First-principles data

Within PBEsol+DMFT, Al6NiRu3 (space group Amm2, No. 38) is found to have a maximum PM-phase persistent d-shell moment of 0.121 μ_B, a maximum short-time (τ = 0) d-shell moment of 1.368 μ_B and a quasiparticle mass enhancement factor m*/mb of 1.149.